DFT results

1. tetragonal La₂ZnN₂ in I4/mmm: PET-MAD-S 1.6 (machine-learned potential) enthalpy of formation -1.15 eV atom⁻¹
2. rhombohedral Ga₂AgNaO₄ in R3̄m, superlattice with 2/2 periodicity: hybrid DFT (HSE06) (remark: doubtful: it includes the strain energy of another functional's geometry) enthalpy of formation -1.46 eV atom⁻¹
3. tetragonal V₂ZrHfGe₂ in I4mm: DFT-PBEsol enthalpy of formation -0.70 eV atom⁻¹
4. TlLaTe2 in R3m: DFT-PBEsol enthalpy of formation -1.05 eV atom⁻¹
5. tetragonal AlPtSi in P4/nmm: DFT (r2SCAN) enthalpy of formation -0.75 eV atom⁻¹
6. Mo2WB6 in R-3m: DFT (r2SCAN) enthalpy of formation -0.22 eV atom⁻¹
7. rhombohedral TiCaLa₂O₆ in R3̄: MS0 enthalpy of formation -3.52 eV atom⁻¹
8. tetragonal Ni₂TiSi₂ in I4/mmm: r2SCAN+rVV10 enthalpy of formation -0.66 eV atom⁻¹
9. SrGe2Bi in P4/mmm: vdW-DF3-opt1 enthalpy of formation -0.29 eV atom⁻¹
10. orthorhombic Cd₂Fr₂BrCl₅ in Amm2: hybrid DFT (HSE06) enthalpy of formation -1.59 eV atom⁻¹
11. AuCuS in Cmcm: N12 enthalpy of formation -0.04 eV atom⁻¹
12. triclinic SnZrTiWS₈ in P1̄: AM05 (remark: doubtful: it includes the strain energy of another functional's geometry) enthalpy of formation -0.84 eV atom⁻¹
13. trigonal Al₂ZnAu₂La in P3̄m1: OFR2 enthalpy of formation -0.59 eV atom⁻¹
14. tetragonal SnNi₂Ag in P4/mmm: r2SCAN+rVV10 enthalpy of formation 0.03 eV atom⁻¹
15. monoclinic AlInSe₂ in Cc: DFT (r2SCAN) enthalpy of formation -0.76 eV atom⁻¹
16. tetragonal NbLaMg₂O₆ in I4/m: DFT (r2SCAN) enthalpy of formation -2.65 eV atom⁻¹